Computed values

r2SCAN + SOC run on Pb2ZrTiO6 (Cm), electrons finished: absolute Seebeck coefficient S(T = 300 K) at doping level N = 1e+18 cm⁻³ = -510 uV/K, absolute Seebeck coefficient S(T = 300 K) at doping level N = 1e+19 cm⁻³ = -317 uV/K, absolute Seebeck coefficient S(T = 300 K) at doping level N = 1e+20 cm⁻³ = -156 uV/K, absolute Seebeck coefficient S(T = 300 K) at doping level N = 1e+21 cm⁻³ = -70 uV/K